Computed values

the gas-phase dissociative ionization e⁻ + OsOF4 → OsOF3⁺ + F + 2 e⁻ | ωB97M-V//ωB97X-D3(BJ) (remark: not checked against measurements) | reaction threshold energy from thermochemistry at 0 K: 14.32 eV
gas-phase DEA reaction CuBr2 + e⁻ → CuBr⁻ + Br | r2SCAN-D4//ωB97X-D3(BJ) (remark: not checked against measurements; the double hybrid and the other functionals disagree) | reaction threshold energy from thermochemistry at 0 K: 1.21 eV
gas-phase ion-pair formation e⁻ + VO(OMe) → V(OMe)⁺ + O⁻ + e⁻ | CCSD(T)//ωB97X-D3(BJ) (remark: not checked against measurements; some of this molecule's thresholds have a large triples correction) | reaction threshold energy from thermochemistry at 0 K: 11.68 eV
polar dissociation of an isolated GaHCl2 molecule to GaCl2⁺ and H⁻ by electron impact | B2GP-PLYP-D3(BJ)//ωB97X-D3(BJ) (remark: not checked against measurements) | reaction threshold energy from thermochemistry at 0 K: 10.80 eV
gas-phase dissociative ionization e⁻ + MeNH2 → CH2NH2 + H⁺ + 2 e⁻, parent molecule: methylamine | CCSD(T)//ωB97X-D3(BJ) | reaction threshold energy from thermochemistry at 0 K: 17.54 eV
gas-phase dissociative electron attachment e⁻ + SiH2Et → SiHEt + H⁻ | B2GP-PLYP-D3(BJ)//ωB97X-D3(BJ) (remark: not checked against measurements) | reaction threshold energy from thermochemistry at 0 K: 2.42 eV
gas-phase ion-pair formation e⁻ + Se(SiMe3) → Se⁻ + SiMe3⁺ + e⁻ | ωB97M-V//ωB97X-D3(BJ) (remark: not checked against measurements) | reaction threshold energy from thermochemistry at 0 K: 7.57 eV
Cl-atom loss on electron ionization of gaseous AlCl(NiPr2) (products: Al(NiPr2)⁺ + Cl + 2 e⁻) | B2GP-PLYP-D3(BJ)//ωB97X-D3(BJ) (remark: not checked against measurements) | reaction threshold energy from thermochemistry at 0 K: 10.69 eV
gas-phase ion-pair formation e⁻ + CuH(dmap) → CuH⁻ + dmap⁺ (rearranged) + e⁻, dmap: 1-dimethylamino-2-propoxo | ωB97M-V//ωB97X-D3(BJ) (remark: not checked against measurements) | reaction threshold energy from thermochemistry at 0 K: 7.11 eV
dissociative electron attachment to gas-phase MnOCl2 yielding Cl⁻ and MnOCl | ωB97M-V//ωB97X-D3(BJ) (remark: not checked against measurements; spin-contaminated) | reaction threshold energy from thermochemistry at 0 K: -0.89 eV
gas-phase dissociative electron attachment e⁻ + GeMe3(OCH2CF3) → GeMe2(OCH2CF3) + CH3⁻ | ωB97M-V//ωB97X-D3(BJ) (remark: not checked against measurements) | reaction threshold energy from thermochemistry at 0 K: 3.38 eV
polar dissociation of an isolated HfCl2Br2 molecule to HfClBr2⁺ and Cl⁻ by electron impact | CCSD(T)//ωB97X-D3(BJ) (remark: not checked against measurements) | reaction threshold energy from thermochemistry at 0 K: 9.33 eV
gas-phase dissociative ionization e⁻ + GeMeBr → GeMe + Br⁺ + 2 e⁻ | r2SCAN-D4//ωB97X-D3(BJ) (remark: not checked against measurements) | reaction threshold energy from thermochemistry at 0 K: 15.46 eV
gas-phase ion-pair formation e⁻ + Mo(EtCp)2H2 → Mo(EtCp)2H⁺ + H⁻ + e⁻ | r2SCAN-D4//ωB97X-D3(BJ) (remark: not checked against measurements; a ground state's spin is unsure) | reaction threshold energy from thermochemistry at 0 K: 7.86 eV
gas-phase reaction e + PCl2(SH) → PCl(SH) + Cl⁺ + 2e | PBE0-D3(BJ)//ωB97X-D3(BJ) (remark: not checked against measurements) | reaction threshold energy from thermochemistry at 0 K: 16.19 eV
gas-phase DEA channel GeH(NH2) + e⁻ → GeH⁻ + NH2 | ωB97M-V//ωB97X-D3(BJ) (remark: not checked against measurements) | reaction threshold energy from thermochemistry at 0 K: 2.68 eV
gas-phase dissociative ionization e⁻ + GeMe3(OCH2CF3) → GeMe3⁺ + OCH2CF3 + 2 e⁻ | r2SCAN-D4//ωB97X-D3(BJ) (remark: not checked against measurements) | reaction threshold energy from thermochemistry at 0 K: 10.29 eV
gas-phase DEA reaction CF2I + e⁻ → CFI⁻ + F | PBE0-D3(BJ)//ωB97X-D3(BJ) (remark: not checked against measurements) | reaction threshold energy from thermochemistry at 0 K: 2.62 eV
gas-phase dissociative ionization e⁻ + Te(OMe) → Te⁺ + OCH3 + 2 e⁻ | B2GP-PLYP-D3(BJ)//ωB97X-D3(BJ) (remark: not checked against measurements) | reaction threshold energy from thermochemistry at 0 K: 11.02 eV
gas-phase ion-pair formation e⁻ + P(NMe2)3 → P(NMe2)2⁺ + NMe2⁻ + e⁻ | B2GP-PLYP-D3(BJ)//ωB97X-D3(BJ) (remark: not checked against measurements) | reaction threshold energy from thermochemistry at 0 K: 7.85 eV
the gas-phase dissociative electron attachment e⁻ + CHClI → CHCl + I⁻ | B2GP-PLYP-D3(BJ)//ωB97X-D3(BJ) (remark: not checked against measurements; a ground state's spin is unsure) | reaction threshold energy from thermochemistry at 0 K: -0.49 eV
H-atom loss on electron ionization of gaseous TeHBr (products: TeBr⁺ + H + 2 e⁻) | ωB97M-V//ωB97X-D3(BJ) (remark: not checked against measurements) | reaction threshold energy from thermochemistry at 0 K: 11.24 eV
dissociative electron attachment to gas-phase RuBr2(CO)4 yielding Br⁻ and RuBr(CO)4 | B2GP-PLYP-D3(BJ)//ωB97X-D3(BJ) (remark: not checked against measurements) | reaction threshold energy from thermochemistry at 0 K: -0.57 eV
the gas-phase dissociative electron attachment e⁻ + LaOF → LaF⁻ + O | PBE0-D3(BJ)//ωB97X-D3(BJ) (remark: not checked against measurements) | reaction threshold energy from thermochemistry at 0 K: 6.43 eV